Task: estimate the r2SCAN result for AuCuS (Cmcm) (on the lattice of AgCuS).
Answer: lowest optical phonon at the zone centre (negative if imaginary) 20.92 cm⁻¹

Task: estimate the PBEsol result for VRuGe (P-6m2).
Answer: elastic Debye temperature 390.0 K